4H-silicon carbide, nitrogen-for-carbon substitution paired with an oxygen-for-carbon substitution, hk configuration on the C sublattice, M = 1 μB (q = 0) and 0 μB (q = -1), metastable geometry in the -1 charge state / DFT-HSE06 (remark: one charge is never the lowest (negative U)) / E(0/−) - E_VBM: 3.03 eV / E_CBM - E(0/−): 0.11 eV
the reaction Al(iPr-amd)(CH3)2* → Al(iPr-amd)(CH3)* + CH3* on Al-terminated NiAl(100), iPr-amd: N,N'-diisopropylacetamidinate / r2SCAN+rVV10//rev-vdW-DF2 (remark: the same calculation in rev-vdW-DF2 missed its lab check) / barrier height from the adsorbed reactant to the transition state: 0.51 eV / apparent activation energy relative to the gas-phase reactant: -2.02 eV
homogeneous gas-phase protolytic reaction between BBr3 and CH3SH producing BBr2SCH3 and HBr / transition-state theory with Eckart tunneling on ωB97M-V//ωB97X-D3(BJ) (remark: this method missed its lab check on rates) / common logarithm of the high-pressure limiting rate coefficient in cm³ molecule⁻¹ s⁻¹ at 100 °C: -21.2 / common logarithm of the high-pressure limiting rate coefficient in cm³ molecule⁻¹ s⁻¹ at 200 °C: -19.7 / common logarithm of the high-pressure limiting rate coefficient in cm³ molecule⁻¹ s⁻¹ at 300 °C: -18.7 / common logarithm of the high-pressure limiting rate coefficient in cm³ molecule⁻¹ s⁻¹ at 400 °C: -18.0
a 4-atom Fe cluster on bare WC(0001), ending in W, lowest form found, unreacted with the surface / RPBE (remark: the same calculation in r2SCAN+rVV10 missed its lab check) / −E_form per atom of the adsorbed cluster, relative to isolated adatoms (positive = stable): 0.20 eV / dissociation energy for loss of one atom as an isolated adatom: 0.32 eV / energy per atom above the bulk-metal reference: 0.36 eV / average energy per atom needed to remove all atoms of the cluster from the surface to vacuum as free atoms: 3.91 eV / energy to split into supported clusters of 2 and 2 atoms: 0.45 eV
C vacancy with added 3 H near the interface of SiO2 on the polar faces of 4H-SiC, 3.8 Å into the 4H-SiC from its (0001) silicon-face interface with SiO2 (interface 1) / DFT-HSE06 (remark: one site in one model) / integrated spin density in charge state +2: 1 Bohr magnetons / Hirshfeld spin on the main spin-bearing atom, C, q = +2: 0.55 Bohr magnetons
amorphous ternary oxide containing indium and gallium in a mole ratio of 1 to 1, O atom (bonded to 2 In and 1 Ga; 3.30 Å from the defect) at interstitial H (charge +1; as a hydroxyl; nearest metals Ga at 2.5 Å, In at 2.7 Å, In at 2.7 Å, Ga at 2.8 Å and In at 3.1 Å) / DFT-r2SCAN (remark: not checked against measurements; a learned potential made the glass; without the cell's charged background, about 0.2 eV higher per unit of positive charge; with the core hole its sign may differ) / O 1s BE shift (initial state only) vs. mean O BE of the defect-free film: -0.22 eV / initial-state ΔBE(O 1s) vs. the same atom without the defect: -0.29 eV
AlN (aluminum nitride), yttrium-for-aluminum substitution paired with a zinc-for-aluminum substitution, charge +1, spin 1, about C1 symmetry, nucleus: Al with 4 N at 1.87 to 1.91 Å, 4.61 Å from the atom with the most spin / PBEsol on HSE06 geometries / ²⁷Al C_Q: 4.17 MHz / integrated spin magnetization in the atom's Voronoi volume: 0.000 electrons
hydroxylated α-Al2O3(0001), with 15.3 bridging OH per nm², C atom (in C4H10AlO4; bonded to 3 H and C; one of 2 alike) of the adsorbed product of the step O-AlMe(OiPr)* + O3 → O-AlMe(OCMe2-OOOH)* (earlier: AlMe2(OiPr) monomer binds at O-H and loses Me as CH4), coverage 0.73 per nm² / r2SCAN on r2SCAN+rVV10 geometries (remark: the product may have lower forms) / ground-state Bader charge of C: 0.01 e / Bader charge of C with the core hole (hole charge included): -1.10 e / Bader electrons gained by the adsorbate upon core-hole creation (overestimates the charge transfer): 0.07 / range (max − min) of C 1s shifts over like atoms in the initial-state approximation: 0.26 eV
Ni2Si (dinickel silicide) (Pnma), chlorine interstitial migration / DFT-r2SCAN (remark: not checked against measurements; the small cell strains the interstitial, raising its energy; the small cell strains the saddle, raising its energy; an unconverged hop may be higher) / diffusion barrier along [010] without ZPE correction: 0.60 eV / ZPE-corrected diffusion barrier along [010]: 0.60 eV
Q³ α-cristobalite SiO2(101) surface (4.9 SiOH nm⁻²), loss peak (mostly the O-H stretch of hydrogen-bonded OH bonded to Si; the lower in wavenumber of 2 such) in the infrared difference spectrum (after less before, reacting groups only, field normal to the surface, 20 cm-1 line width) of the step O-Mo(NMe2)3* → O-MoH(NMe2)2* + MeN=CH2 (earlier: Mo(NMe2)4 binds at O-H and loses NMe2 as HNMe2), 1.6 nm² supercell / r2SCAN+rVV10 (remark: not checked against measurements; the product may have lower forms) / lost infrared intensity, normalised to one cell and quoted for a single line of matching height: 440 km/mol
amorphous In-Ga oxide (In:Ga = 1:5), In atom (bonded to 5 O; 3.98 Å from the defect) at an O vacancy holding one H (charge +1; as H on metal; the missing O was bonded to 1 In and 2 Ga; nearest metals Ga at 1.7 Å, Ga at 1.8 Å, In at 2.6 Å, Ga at 3.3 Å and In at 3.7 Å) / HSE06 on r2SCAN geometries (remark: such values missed their lab check, which had only other elements; a learned potential made the glass) / ¹¹⁵In quadrupole coupling C_Q (eQV_zz/h): 199 MHz
C (carbon) (Fd-3m), substitutional tin paired with a hydrogen interstitial, charge +1, nearly C3v symmetry, local vibrational mode: the highest of 2, mainly a stretch of C-H / PBEsol at r2SCAN's lattice / wave number within the harmonic approximation: 3047 1/cm
Si-C bond cleavage of the SiF3-CH2Cl cluster by the HF2⁻ anion in aqueous solution (pristine or plasma-exposed low-k film model), with 3 extra explicit water molecules and 1 M etchant, via an associative route / B3LYP-D4/C-PCM (remark: this method missed its lab check) / free energy difference at 25 °C between the two points that fix the ωB97M-V barrier (upper minus lower): 102.5 kJ mol⁻¹
pristine Si0.5Ge0.5(100) with buckled dimers in a p(2×2) arrangement, O atom (in OH; bonded to H, and to Si and Ge of the surface) of reacted H2O2 (split into OH (on Ge and Si) and OH (on Si)), at a coverage of 0.82/nm² / r2SCAN ΔSCF on r2SCAN+rVV10 geometries (remark: not checked against measurements; one random arrangement of the alloy; other products may be lower) / chemical shift ΔE_b of the O 1s photoelectron line, referred to O attached to H and a second O in gas-phase H2O2: -2.75 eV / ΔBE_i(O 1s) vs. gas-phase H2O2, O bonded to H and O: 0.53 eV / O 1s CLS final-state component relative to gas-phase H2O2 O bound to H and O: -3.28 eV
amorphous mixed oxide of indium, gallium and zinc in the atomic proportions 1:3:2, O atom (bonded to 1 In, 1 Ga and 1 Zn at 1.87 to 2.13 Å), pristine structure from quench run 8 / HSE06 on r2SCAN geometries (remark: such values missed their lab check; a learned potential made the glass) / ¹⁷O quadrupolar coupling constant C_Q: 4.27 MHz
baddeleyite (zirconium oxide), calcium-for-zirconium substitution paired with a fluorine-for-oxygen substitution, charge 0, spin 1/2, on the O site with 3 Zr at a mean 2.09 Å, about C1 symmetry, nucleus: Ca with 1 F at 2.23 Å and 6 O at 2.26 to 2.40 Å, part of the defect, 2.36 Å from the atom with the most spin / r2SCAN on HSE06 geometries (remark: this charge is never the stable one) / integrated spin magnetization in the atom's Voronoi volume: 0.014 electrons
substitutional nitrogen impurity (N_O) in an amorphous oxide of In and Zn in the atomic ratio 1:2, where the removed O had bonds to Zn (2.00 and 2.09 Å) and In (2.08 and 2.09 Å) / DFT-HSE06 (remark: a learned potential made the glass; not checked against measurements, and a related check on crystals missed; a single hole may be bound too weakly; one site in one model; may include the glass's own relaxation; includes a lasting rearrangement of the glass; a lower form of another sort isn't counted) / correlation energy U: -0.94 eV
initially clean Al(100) with 6.3 Cl atoms added per nm², recoil ejection of AlCl2 from the surface, surface-normal impulse toward the vacuum on all of AlCl2, linked to the slab by 2 Al–Cl bonds, its Al located 1.81 Å below the uppermost atom, 1.27 nm² cell at 0 K / r2SCAN molecular dynamics (remark: not checked against measurements) / est. post-escape outward K.E. of AlCl3 (recoil energy 2.807 eV): 0.09 eV / est. post-escape outward K.E. of AlCl3 (recoil energy 4.679 eV): 1.95 eV
the gas-phase dissociative ionization e⁻ + Co(EtCp)F → CoF + EtCp⁺ + 2 e⁻ / PBE0-D3(BJ)//ωB97X-D3(BJ) (remark: not checked against measurements; a ground state's spin is unsure) / thermochemical onset at 0 K: 11.32 eV
pristine (010) facet of β-phase Ga2O3, surface O atom (bonded to 2 Ga, and to Ga of the adsorbate; 0.1 Å below the adsorbate-free surface's top heavy atom) beside reacted GaEt3 (split into C4H10Ga (on O) and C2H5 (on Ga)), at a coverage of 0.73/nm² / PBEsol ΔSCF on r2SCAN+rVV10 geometries (remark: its lab check passed, but had no case like this; the surface is metastable, as it has a lower form; other products may be lower) / O 1s binding energy (referenced to the vacuum level of the adsorbate-free surface, calibrated to one measured line): 536.42 eV / O 1s core-level shift with respect to the substrate line: 0.00 eV
the reaction SiH3N(CH3)2* → SiH2N(CH3)2* + H* on Co/Si-terminated CoSi(100) precovered with 3.4 CO per nm², 1.17 nm² cell / optB88-vdW//rev-vdW-DF2 (remark: the same calculation in rev-vdW-DF2 missed its lab check on clean surfaces' barriers) / apparent activation energy relative to the gas-phase reactant: -2.07 eV
GeO2 in non-crystalline form, reaction Ge-O + HCl → Ge-Cl + H-O of one molecule with one Ge-O bond, attack at the Ge of one GeO4 unit, 1.74 Å bond taken as typical, leaving O shared by 2 Ge with a bridging angle of 127° / PBE0-D3(BJ) on r2SCAN+rVV10 geometries (remark: a learned potential made the glass) / computed gamma-point energy gap of the simulation cell before exposure to the molecule: 6.01 eV / computed zone-center band gap of the supercell with the intact molecule next to the reaction site: 5.17 eV
In_P point defect near the Al2O3/In-terminated InP(001) heterointerface, 7.8 Å into the InP from interface 2, the lower cation-terminated (001) face of InP against Al2O3, at a site bonded to 4 In, Fermi level at the VBM of InP, against tetragonal In and black P / HISS (remark: one site in one model; a hybrid's energy for a metal is a doubtful reference; not checked against measurements) / formation energy (q = +2): 1.89 eV / formation energy (q = +1): 2.30 eV / formation energy (q = 0): 3.03 eV / formation energy (q = -1): 4.15 eV / formation energy (q = -2): 5.70 eV
the reaction AlO* → Al* + O* on Al/Ru-terminated RuAl(110) / optB88-vdW//rev-vdW-DF2 (remark: the same calculation in rev-vdW-DF2 missed its lab check) / barrier height from the adsorbed reactant to the transition state: 0.24 eV